First-principles data

crystal & system & theory & remark & result \\
\hline
amorphous MoO3 surface bearing 4.1 OH groups per square nanometer, a model of the native oxide on Mo metal & reaction Ru(tmm)(CO)3 → Ru(tmm)(CO)2* + CO (Ru(tmm)(CO)3 = tricarbonyl(trimethylenemethane)ruthenium) at a full inhibitor layer of butanethiol (bound by BuSH + OH* → C4H9S* + H2O; 4.1 per nm²), surface cell area 1.46 nm² & HSE06-D3(BJ)//r2SCAN+rVV10 & not checked against measurements; an unconfirmed saddle; one patch of a glass that a learned potential made & apparent barrier (transition state vs. separated reactants) 2.24 eV; activation barrier from the adsorbed state 2.99 eV; transition-state energy difference between the inhibited and uninhibited surfaces (inhibited − uninhibited, each at its best site) 1.21 eV \\
clean, unfunctionalized surface of amorphous HfO2 & reaction [C4H9S]* + Ru(tmm)(CO)3 → [C4H9S]Ru(tmm)(CO)2* + CO (Ru(tmm)(CO)3 = tricarbonyl(trimethylenemethane)ruthenium) at a full inhibitor layer of butanethiol (bound by BuSH → C4H9S* + H*; 0.8 per nm²), surface cell area 1.19 nm² & optB88-vdW//r2SCAN+rVV10 & not checked against measurements; an unconfirmed saddle; one patch of a glass that a learned potential made & apparent barrier (transition state vs. separated reactants) 0.45 eV; activation barrier from the adsorbed state 1.67 eV \\
(3 OH + 1 H2O) per 4 top Ga atoms on GaN(0001) & reaction O-H* + HfCl4 → O-HfCl3* + HCl, surface cell area 1.05 nm² & HSE06-D3(BJ)//r2SCAN+rVV10 & r2SCAN+rVV10 missed its lab check on barriers; a lower path may exist; other bonds change too; the polar slab has an unscreened field; the slab has a lower form & apparent barrier (transition state vs. separated reactants) -1.99 eV; max ΔE‡ from a minimum on the path 0.48 eV \\
Cu(100) (clean surface) & reaction Ru(EtCp)2 → Ru(EtCp)* + EtCp* (Ru(EtCp)2 = bis(ethylcyclopentadienyl)ruthenium), surface cell area 1.01 nm² & optB88-vdW//r2SCAN+rVV10 & r2SCAN+rVV10 missed its lab check on barriers & apparent barrier (transition state vs. separated reactants) 0.90 eV \\
amorphous Si3N4 with surface densities of 4.3 NH2 and 4.3 NH per nm² & reaction N-H* + Ru(EtCp)2 → N-Ru(EtCp)* + EtCpH (Ru(EtCp)2 = bis(ethylcyclopentadienyl)ruthenium) at a full inhibitor layer of pinacolborane (bound by HBpin + H* → BC6H12O2* + H2; 1.7 per nm²), surface cell area 1.16 nm² & r2SCAN+rVV10 & not checked against measurements; its edge-sharing tetrahedra may be unusually reactive; one patch of a glass that a learned potential made; the slab has a lower form & apparent barrier (transition state vs. separated reactants) 1.90 eV; activation barrier from the adsorbed state 2.64 eV; transition-state energy difference between the inhibited and uninhibited surfaces (inhibited − uninhibited, each at its best site) 0.29 eV; reaction energy from the separated reactants to the adsorbed products 1.42 eV; E(separated products) − E(separated reactants) 2.61 eV \\
Mo(110) (clean surface) & reaction Mo(cht)(CO)3 → Mo(cht)(CO)2* + CO* (Mo(cht)(CO)3 = tricarbonyl(cycloheptatriene)molybdenum) at a full inhibitor layer of acetic acid (bound by AcOH → C2H3O* + O* + ½ H2; 3.9 per nm²), surface cell area 1.54 nm² & optB88-vdW//r2SCAN+rVV10 & not checked against measurements; a spectator ligand has slipped on or left its metal; from a constrained structure, not a true saddle; the top may be a constrained point on the way into the layer & apparent barrier (transition state vs. separated reactants) 0.39 eV; activation barrier from the adsorbed state 1.32 eV; transition-state energy difference between the inhibited and uninhibited surfaces (inhibited − uninhibited, each at its best site) 5.03 eV \\
disordered RuO2 layer on Ru(0001), with 3.8 OH per nm² (a model of ruthenium's native oxide) & reaction Zr(NMe2)4 → C8H23N4Zr* + H* (by C-H scission; Zr(NMe2)4 = tetrakis(dimethylamido)zirconium), 1.57 nm² cell & r2SCAN+rVV10 & this method missed its lab check on barriers; its electronic state is in doubt; one patch of a glass that a learned potential made & apparent barrier (transition state vs. separated reactants) -2.37 eV \\
W(110) (clean surface) & reaction [C6H13F3NSi]* + Hf(NMe2)4 → NMe2* + [C6H13F3NSi]Hf(NMe2)3* (Hf(NMe2)4 = tetrakis(dimethylamido)hafnium) at a full inhibitor layer of (dimethylamino)dimethyl(3,3,3-trifluoropropyl)silane (bound by SiMe2(C2H4CF3)(NMe2) → SiC6H13NF3* + CH3*; 1.3 per nm²), surface cell area 1.48 nm² & rev-vdW-DF2//r2SCAN+rVV10 & not checked against measurements; an unconfirmed saddle; the reference layer relaxed to a lower form & apparent barrier (transition state vs. separated reactants) 1.65 eV; activation barrier from the adsorbed state 2.61 eV \\
Pt(111) (clean surface) & reaction Hf(NMe2)4 → Hf(NMe2)3* + NMe2* (Hf(NMe2)4 = tetrakis(dimethylamido)hafnium) at a full inhibitor layer of pyridine (bound by pyridine → C5H4N* + ½ H2; 4.2 per nm²), surface cell area 1.67 nm² & rev-vdW-DF2//r2SCAN+rVV10 & not checked against measurements; from a constrained structure, not a true saddle & apparent barrier (transition state vs. separated reactants) 2.88 eV; activation barrier from the adsorbed state 3.46 eV; transition-state energy difference between the inhibited and uninhibited surfaces (inhibited − uninhibited, each at its best site) 5.44 eV \\
clean NiSi(010) facet (space group No. 62 in the Pnma setting, shortest lattice vector b) & reaction Hf(NMe2)4 → Hf(NMe2)3* + NMe2* (Hf(NMe2)4 = tetrakis(dimethylamido)hafnium) at a full inhibitor layer of aniline (bound by aniline → C6H6N* + H*; 2.7 per nm²), surface cell area 1.13 nm² & r2SCAN+rVV10 & not checked against measurements; from a constrained structure, not a true saddle; the slab has a lower form & apparent barrier (transition state vs. separated reactants) 1.67 eV; activation barrier from the adsorbed state 2.73 eV; transition-state energy difference between the inhibited and uninhibited surfaces (inhibited − uninhibited, each at its best site) 4.31 eV \\
Si(100)-(2×1) with two Cl per dimer, one on each dimer atom & reaction Hf(NEtMe)4 → Hf(NEtMe)3* + NEtMe* (opening one of the surface's Si-Si bonds; Hf(NEtMe)4 = tetrakis(ethylmethylamido)hafnium), surface cell area 1.18 nm² & ωB97M-V//r2SCAN+rVV10 & r2SCAN+rVV10 missed its lab check on barriers; a higher saddle may lie on the way; a lower path may exist; crowded by its periodic images & apparent barrier (transition state vs. separated reactants) 1.95 eV \\
bare (100) face of TiN & reaction [C2H3O2]* + RuCpEt(CO)2 → [C2H3O2]Ru(C5H5)Et(CO)* + CO (RuCpEt(CO)2 = dicarbonyl(cyclopentadienyl)(ethyl)ruthenium) at a full inhibitor layer of acetic acid (bound by AcOH → C2H3O2* + ½ H2; 5.6 per nm²), less one molecule per cell,, surface cell area 1.78 nm² & r2SCAN+rVV10 & not checked against measurements; from a constrained structure, not a true saddle & apparent barrier (transition state vs. separated reactants) 2.36 eV; activation barrier from the adsorbed state 3.60 eV \\